DFT results

HSE06 predicts that Ga2Mg3Bi3 (space group Fmmm, No. 69) (remark: doubtful: it includes the strain energy of another functional's geometry) has an E_mix (ref. GaBi3 and GaMg3, both Pm-3m) of -60.37 meV atom⁻¹.